We ran rev-vdW-DF2 on a (100) slab of PtPd4Bi [No. 12] (t_film = 9.3 Å) and found that its DOS within ~0.2 eV of E_F is 0.771 states/eV per atom. When the (100) surface of HfTaC2 [P4/nmm] (4.8 Å film) is calculated with HSE06 hybrid DFT, the DOS within ~0.2 eV of E_F is 0.237 states/eV per atom. When a (110) slab of ScAuZnIn [No. 216] (t_film = 9.4 Å) is calculated with r2SCAN meta-GGA, the DOS within ~0.2 eV of E_F is 0.450 states/eV per atom. We ran HISS on a (100) slab of La5GaSe4 [No. 87] (t_film = 14.4 Å) and found that its DOS within ~0.2 eV of E_F is 0.352 states/eV per atom. We ran HSE06 hybrid DFT on a (10-10) slab of SrPt2CuSi2 [No. 164] (t_film = 3.6 Å) and found that its DOS within ~0.2 eV of E_F is 0.457 states/eV per atom. We ran DFT (PBEsol) on a (001) slab of Fe2Ni5 [No. 15] (t_film = 12.7 Å) and found that its DOS within ~0.2 eV of E_F is 1.106 states/eV per atom, its degree of spin polarisation around E_F is -69.88 % and its largest single-site spin moment (m_max) is 3.009 μB. We ran DFT (PBEsol) on a (100) film of Co3Si (about 8 Å thick, with Rh for the outermost Co) and found that its DOS within ~0.2 eV of E_F is 1.148 states/eV per atom, its degree of spin polarisation around E_F is -8.40 % and its largest single-site spin moment (m_max) is 0.941 μB. We ran r2SCAN meta-GGA on a (001) slab of Ni8Te [No. 139] (t_film = 7.2 Å) and found that its DOS within ~0.2 eV of E_F is 1.125 states/eV per atom, its degree of spin polarisation around E_F is -56.31 % and its largest single-site spin moment (m_max) is 0.642 μB. We ran HISS on Hf5Ru4Ni [P4/mmm] and found that its DOS within ~0.2 eV of E_F is 0.306 states/eV per atom. We ran r2SCAN meta-GGA on a (110)-cut slab of GdHg (around 13 angstroms thick, outermost gadolinium swapped out for manganese) and found that its DOS within ~0.2 eV of E_F is 0.638 states/eV per atom, its degree of spin polarisation around E_F is -2.94 % and its largest single-site spin moment (m_max) is 7.343 μB. When a (11-20) slab of InSnSb [No. 156] (t_film = 10.7 Å) is calculated with DFT (PBEsol), the DOS within ~0.2 eV of E_F is 0.458 states/eV per atom. We ran MS0 on a (100) slab of ZrNb2N [No. 129] (t_film = 8.2 Å) and found that its DOS within ~0.2 eV of E_F is 0.788 states/eV per atom.